Simulation summary

formula & symmetry & case & functional & remark & result \\
\hline
HgCdTe2 & Pmn21 & (110) surface, ending in HgCdTe2 over HgCdTe2, from the bulk band edges & r2SCAN+rVV10 & - & electron affinity 4.94 eV \\
1T-lithium titanium disulfide & - & (0001) slab, a half layer of Li termination above S & r²SCAN & - & outer atoms move out from slab middle (Li) -0.43 Å \\
rhombohedral InPdBa2 & R3m & - & r2SCAN+rVV10 & - & exfoliation energy 28.1 meV/Å²; exfoliation energy 138 meV/atom; layer states at Fermi level 0.84 per eV per atom; layer work function 2.58 eV; layer net moment 0.43 μB per formula unit \\
tetragonal dicalcium manganate (Ca2MnO4) & I4/mmm & (1 0 1) slab, O termination above Ca, from the bulk band edges & HSE06 & - & ionization potential 5.95 eV \\
K2LiAlH6 & R-3m & Mg on Li's site, in equilibrium with the phases into which the crystal would decompose & r2SCAN with HSE06 band edges & - & formation energy with Fermi level at valence band top (charge +1) -1.64 eV; formation energy with Fermi level at valence band top (charge 0) 1.96 eV \\
tetragonal InCuGeSe4 & I-4 & (0 0 1) slab, 2 Se termination above CuIn, from the bulk band edges & HSE06 & - & ionization potential 5.91 eV \\
Sb2S3 & P-1 & F on S's site, site 2i at 0.06 0.09 0.38 & r2SCAN+rVV10 with HSE06 band edges & - & emission width at 300 K (hole capture at charge 0) 0.47 eV \\
orthorhombic antiperovskite Ca3AsN & - & Eu(Ca) defect, Wyck. 4c, x/a = 0.01, y/b = 0.25, z/c = 0.04 & r2SCAN with HSE06 band edges & - & transition level above valence band (+1/0) 0.82 eV; transition level below conduction band (+1/0) 0.88 eV \\
orthorhombic ReThB4 & Cmmm & (1 1 0) slab, 2 B termination above Th & r²SCAN & - & surface energy 2.37 J/m² \\
Nb3Si0.5Ga1.5 & P4/mbm & randomly substituted solid solution & r²SCAN & - & mean nearest neighbour distances (Nb–Si) 2.66 Å; mean nearest neighbour distances (Nb–Ga) 2.70 Å; mean nearest neighbour distances (Si–Si) 2.44 Å; mean nearest neighbour distances (Si–Ga) 2.44 Å; mean nearest neighbour distances (Ga–Ga) 2.45 Å \\
Nb4Fe2N & Fd-3m & neutral Fe vacancy, Fe-rich & r²SCAN & - & defect formation energy 1.47 eV \\
YScO3 & Pnma & Sc vacancy, in the growth that favours it most & r2SCAN with HSE06 band edges & further charges may be stable & formation energy with Fermi level in mid gap 0.13 eV \\
hexagonal molybdenum sulfide selenide (MoSeS) & P-6m2 & (0001) slab, S termination above Mo, from the bulk band edges & r2SCAN+rVV10 & - & electron affinity 4.74 eV \\
monoclinic C10H18N2O8Zn & P21/c & V(H) defect, position 4e, fractional coordinates 0.16, 0.24, 0.94, with the crystal's decomposition phases as atomic reservoirs & r2SCAN+rVV10 with HSE06 band edges & - & formation energy with Fermi level at valence band top (charge +1) 1.20 eV; formation energy with Fermi level at valence band top (charge 0) 1.79 eV; formation energy with Fermi level at valence band top (charge -1) 4.93 eV \\
triclinic C6H3B3F9K3 & P-1 & (0 1 0) slab, F termination above KHF & r2SCAN+rVV10 & - & outer atoms move out from slab middle (F) -0.14 Å \\
Li2MoO4 & R-3 & (10-11) surface, ending in O (out of LiO) over Li, Li, O, Mo, O, O and O, from the bulk band edges & HSE06 & - & ionization potential 8.78 eV \\
tetragonal TaCu2AgSe4 & P-42m & F(Se) defect, under the most favorable growth conditions for the defect & r2SCAN+rVV10 with HSE06 band edges & - & formation energy with Fermi level at valence band top (charge +1) 1.43 eV; formation energy with Fermi level at valence band top (charge 0) 2.89 eV; formation energy with Fermi level at valence band top (charge -1) 4.50 eV \\
monoclinic TlLiCl4 & C2/m & - & HSE06 & - & computed layer band gap 3.56 eV \\
rhombohedral InBi3Se6 & R3m & - & r2SCAN+rVV10 & - & energy above hull 4 meV/atom; cohesive energy 3.14 eV/atom; density 7.18 g/cm³; formation energy with spin-orbit coupling -0.415 eV/atom \\
half-Heusler BiNiDy & - & N(Bi) defect & r2SCAN with HSE06 band edges & - & unpaired electrons (charge 0) 0.00; unpaired electrons (charge -1) 1; unpaired electrons (charge -2) 0.00 \\
β-yttrium borohydride & - & V(B) defect & HSE06 & - & transition level above valence band (+1/0) 4.90 eV; transition level below conduction band (+1/0) 0.99 eV; transition level above valence band (0/-1) 5.03 eV; transition level below conduction band (0/-1) 0.86 eV \\
hexagonal Zr2N2Se & P63/mmc & (10-10) slab, a half layer of Se termination above ZrN, from the bulk band edges & r²SCAN & - & electron affinity 4.59 eV \\
Sn0.875V0.125O2 & Cmmm & randomly substituted solid solution & r2SCAN+U & The cell didn't keep the structure that is given, since the atoms of one kind of site moved 0.13 Å together, so its values are those of a distorted form & mean sizes of spin moments in atomic spheres (V) 0.81 μB \\
cubic RhBiS & P213 & Se(S) defect, under the most favorable growth conditions for the defect & r2SCAN with HSE06 band edges & - & formation energy with Fermi level at valence band top (charge 0) 0.10 eV \\